{"formula": "SiO2(101) (α-cristobalite, 4.9 single silanols/nm²)", "case": "reaction O-Si(OEt)3* + NH2 → O-Si(OEt)2(OCHMe)* + NH3 (hydrogen abstraction by a radical; following O-H* + Si(OEt)4 → O-Si(OEt)3* + EtOH; the grafted Si is bonded to one O of the surface), computational cell spanning 1.63 nm^2", "xc": "transition-state theory on rev-vdW-DF2//r2SCAN+rVV10", "remark": "not checked against measurements; depends by tenths of an eV on whether the radical is hydrogen-bonded; depends on whether the radical takes a hydrogen bond", "log10(r/s⁻¹) per free site from the gas at 1 Torr and 100 °C": 5.0, "log10(r/s⁻¹) per free site from the gas at 1 Torr and 200 °C": 4.6, "log10(r/s⁻¹) per free site from the gas at 1 Torr and 300 °C": 4.4, "log10(r/s⁻¹) per free site from the gas at 1 Torr and 400 °C": 4.2}
{"formula": "Ge(110), with one H on each top Ge atom", "case": "etch step (*Ge)(*GeH)2GeF + H2O(g) → (*GeH)2GeF(OH) + *GeH (H2O breaking the Ge-Ge back bond), 1.36 nm² cell", "xc": "transition-state theory on rev-vdW-DF2//r2SCAN+rVV10", "remark": "r2SCAN+rVV10 missed its lab check on barriers", "log10(r/s⁻¹) for barrier crossing per vacant site from the gas at 1 Torr and 25 °C": -13.7, "log10(r/s⁻¹) for barrier crossing per vacant site from the gas at 1 Torr and 250 °C": -6.8, "log10(r/s⁻¹) for barrier crossing per vacant site from the gas at 1 Torr and 600 °C": -3.0, "log₁₀[k(25 °C)/s⁻¹] for reaction from the adsorbed complex": -8.6, "log₁₀[k(250 °C)/s⁻¹] for reaction from the adsorbed complex": -0.2}
{"formula": "hydroxylated monoclinic HfO2(-111) surface with terminal and bridging OH densities of 2.3 and 2.3 nm⁻², respectively", "case": "reaction Cr(CO)6 → Cr(CO)5* + CO (neutral ligand's displacement), 1.31 nm² simulation cell", "xc": "transition-state theory on r2SCAN+rVV10", "remark": "not checked against measurements; the barrier may be largely the molecule's release from another site", "log10(rate/s⁻¹) per free site from the gas at 1 Torr, 100 °C": -8.1, "log10(rate/s⁻¹) per free site from the gas at 1 Torr, 200 °C": -6.1, "log10(rate/s⁻¹) per free site from the gas at 1 Torr, 300 °C": -4.8, "log10(rate/s⁻¹) per free site from the gas at 1 Torr, 400 °C": -3.8}
{"formula": "Si(111), with one Br on each top Si atom", "case": "etch step (*Si)3SiBr + H2O(g) → (*Si)3Si(OH) + HBr(g) (H2O replacing Br), 1.15 nm² cell", "xc": "transition-state theory on r2SCAN+rVV10", "remark": "this method missed its lab check on barriers; a higher saddle may lie on the way", "log10(r/s⁻¹) for barrier crossing per vacant site from the gas at 1 Torr and 25 °C": -22.6, "log10(r/s⁻¹) for barrier crossing per vacant site from the gas at 1 Torr and 250 °C": -12.3, "log10(r/s⁻¹) for barrier crossing per vacant site from the gas at 1 Torr and 600 °C": -6.8, "log₁₀[k(25 °C)/s⁻¹] for reaction from the adsorbed complex": -16.9, "log₁₀[k(250 °C)/s⁻¹] for reaction from the adsorbed complex": -5.8}